DFT results

According to DFT (r2SCAN), H at the Σ11 (332)[1-10] symmetric tilt grain boundary in bcc Mo (most stable interstitial site, one solute atom per 0.93 nm²) (remark: this method missed its lab check) has a segregation energy from an interstitial site in bulk Mo (negative if bound) of -0.83 eV.